Ge–Ge oxidation in GeF3–GeH3 (Ge cluster model) by HO2⁻(aq), 3 additional explicit water molecules, 1 M etchant, stepwise oxidation | ωB97M-V/SMD//B3LYP-D4 (remark: this method missed its lab check; probably too high, as this functional overestimates saddles with a long O-O bond) | electronic energy of the seventh transition state relative to the separated reactants (Ge-O forms, O-O breaks and H transfer): -37.5 kJ/mol